Calculated properties

formula	space group	system	functional	remark	A_iso(²⁵Mg) [MHz]	anisotropic ²⁵Mg hyperfine coupling constant b (A∥ = a + 2b) [MHz]
4H-silicon carbide	-	magnesium-fluorine pair (Mg_Si–F_i), 4H polytype, charge 0, spin 1/2, on the quasi-cubic site of Si, about Cs symmetry, nucleus: Mg with 1 F at 1.79 Å, 4 C at 2.02 to 2.29 Å and 3 Si at 2.56 to 2.64 Å, part of the defect, 2.19 Å from the atom with the most spin	HSE06	the isotropic part lacks core polarization	1.69	-2.90
magnesia (MgO)	-	aluminum-vacancy pair (AlMg–VMg), charge 0, spin 1/2, about Cs symmetry, nucleus: Mg with 6 O at 2.03 to 2.15 Å, 2.15 Å from the atom with the most spin, mean of 2 alike	HSE06	HSE06, which gave the structure, may spread the hole too far; its structure isn't quite that of the measured centre; the isotropic part lacks core polarization	2.18	-0.23
h-BN	P63/mmc	Mg on B's site next to a vacancy of N, at the measured lattice, charge -1, spin 1/2, about Cs symmetry, nucleus: Mg with 3 N at 1.91 to 2.34 Å, part of the defect, 2.36 Å from the atom with the most spin	HSE06	the isotropic part lacks core polarization	-30.0	-1.73